## In7P5Sb2 (Cm), point defect Ga_In (site 6 of 7), 1 of 21 replaced
AM05 results
calculated energy gap between occupied and unoccupied states: 0.000 eV

## RhSbSe4, point defect P_Se (next to 1 Rh and 2 Sb) in a sheet, 1 of 24 replaced
HSE06 hybrid DFT results
calculated energy gap between occupied and unoccupied states: 0.724 eV
total spin moment per cell: 1 μ_B
highest spin moment of any atom: 0.246 μ_B

## YSiTe3 (P-31m), point defect Sb_Te, 1 of 18 replaced
DD-r2SCANH results
calculated energy gap between occupied and unoccupied states: 0.894 eV
total spin moment per cell: 1 μ_B
highest spin moment of any atom: 0.404 μ_B

## In8PAs3Sb4 (Pmm2), Si substituting for In (site 8 of 8), 1 in 16
HSE06 hybrid DFT results
calculated energy gap between occupied and unoccupied states: 0.000 eV

## FrCrSe2 (R3m), point defect P_Se (site 1 of 2), 1 of 14 replaced
HSE06 hybrid DFT results
calculated energy gap between occupied and unoccupied states: 0.808 eV
total spin moment per cell: 20 μ_B
highest spin moment of any atom: 3.273 μ_B

## As4Se3 (R-3m), point defect Bi_Se (6-fold site), 1 of 21 replaced
r2SCAN+D3(BJ) results
calculated energy gap between occupied and unoccupied states: 0.000 eV

## ordered In0.625Al0.375P0.875Sb0.125 (Pm), neutral point defect In_P (site 7 of 7), 32-site supercell
HSE06 hybrid DFT results
calculated energy gap between occupied and unoccupied states: 0.000 eV

## Cr3GaTiSe8 (R3m), neutral point defect Se_i, 26-site supercell
DFT-LDA results
remark: doubtful: the moment doesn't fit the electron count, so bands are partly filled on this k-mesh
calculated energy gap between occupied and unoccupied states: 0.000 eV

## Cd6HgS3Te4 (R3m), neutral point defect S_Te (site 3 of 4), 42-site supercell
DFT (PBEsol) results
calculated energy gap between occupied and unoccupied states: 0.000 eV

## CdAl4P4Se (R3m), neutral point defect V_Al (site 4 of 4), 40-site supercell
HISS results
calculated energy gap between occupied and unoccupied states: 0.000 eV

## CsNO2 (P3121)
DFT-LDA results
calculated energy gap between occupied and unoccupied states: 2.261 eV

## In7N2P3As2 (P1), S substituting for P (site 1 of 3), 1 in 6
N12 results
calculated energy gap between occupied and unoccupied states: 0.000 eV

## InS (Pnnm), point defect Zn_S, 1 of 16 replaced
optB88-vdW results
calculated energy gap between occupied and unoccupied states: 0.000 eV

## Pb7S5Se2 (I4/mmm)
DFT-LDA results
calculated energy gap between occupied and unoccupied states: 0.130 eV

## Ga3NPAs (P3m1), neutral point defect V_Ga (site 4 of 6), 36-site supercell
HSE06 hybrid DFT results
calculated energy gap between occupied and unoccupied states: 0.000 eV
highest spin moment of any atom: 0.823 μ_B

## rhombohedral ScCuO2, point defect Cd_Cu, 1 of 7 replaced
r2SCAN meta-GGA results
calculated energy gap between occupied and unoccupied states: 0.000 eV

## InGa5As3Sb3 (Pm), Cd substituting for Ga (site 5 of 5), 1 in 10
HSE06 hybrid DFT results
calculated energy gap between occupied and unoccupied states: 0.000 eV

## Ge2Si (Pmm2), neutral Si-on-Ge antisite (site 8 of 8), 48-atom cell
GFN1-xTB (tight binding) results
calculated energy gap between occupied and unoccupied states: 0.000 eV

## HgZn2SSe2 (P3m1), neutral S-on-Se antisite (next to 1 Hg and 3 Zn), 24-atom cell
DFT-LDA results
calculated energy gap between occupied and unoccupied states: 0.000 eV

## TiMo3Se4Te4 (P3m1), neutral Mo vacancy (site 2 of 3), 36-atom cell
DFT-LDA results
calculated energy gap between occupied and unoccupied states: 0.000 eV

## BaSi2 (P4332), point defect Cd_Si, 6.25% Cd substitution
r2SCAN meta-GGA results
calculated energy gap between occupied and unoccupied states: 0.046 eV

## In2Ga4AlSb7 (Imm2), point defect Sn_Sb (next to 1 Ga and 3 In), 1 of 14 replaced
r2SCAN meta-GGA results
calculated energy gap between occupied and unoccupied states: 0.000 eV

## In3AlNP3 (Cm), neutral P vacancy (site 6 of 6), 48-atom cell
DFT (PBEsol) results
calculated energy gap between occupied and unoccupied states: 0.000 eV

## CuGeO3, neutral point defect V_Cu in a sheet, 30-site supercell
HSE06 hybrid DFT results
remark: not the ground state
calculated energy gap between occupied and unoccupied states: 1.033 eV
total spin moment per cell: 3 μ_B
highest spin moment of any atom: 0.764 μ_B

## cubic Mg2Si, point defect Ni_Mg, 1 of 16 replaced
HSE06 hybrid DFT results
remark: doubtful: the moment doesn't fit the electron count, so bands are partly filled on this k-mesh
calculated energy gap between occupied and unoccupied states: 0.000 eV
total spin moment per cell: 0.750 μ_B
highest spin moment of any atom: 0.301 μ_B

## GaAl4BP6 (P1), neutral point defect Al_P (site 4 of 6), 24-site supercell
DFT (PBEsol) results
calculated energy gap between occupied and unoccupied states: 0.000 eV

## Cd3Zn4Te7 (R3m), point defect Cu_Cd (site 2 of 3), 1 of 9 replaced
DFT (PBEsol) results
calculated energy gap between occupied and unoccupied states: 0.000 eV

## ZrSn2Se6 (P-3m1), neutral point defect V_Zr, 36-site supercell
rVV10 results
calculated energy gap between occupied and unoccupied states: 0.000 eV

## Hf4ZrSTe9, neutral Te vacancy (site 7 of 9) in a sheet, 30-atom cell
rev-vdW-DF2 results
calculated energy gap between occupied and unoccupied states: 0.000 eV

## KB2TaO6 (Pmn21), point defect P_O (site 2 of 4), 1 of 24 replaced
DD-r2SCANH results
calculated energy gap between occupied and unoccupied states: 3.381 eV
total spin moment per cell: 1 μ_B
highest spin moment of any atom: 0.524 μ_B

## Cd2HgTe3 (P3m1), neutral point defect V_Cd (site 4 of 4), 36-site supercell
r2SCAN meta-GGA results
calculated energy gap between occupied and unoccupied states: 0.000 eV

## CsHSe (R3m), neutral point defect V_H, 36-site supercell
RS-DDH results
calculated energy gap between occupied and unoccupied states: 3.040 eV
total spin moment per cell: 1 μ_B
highest spin moment of any atom: 0.517 μ_B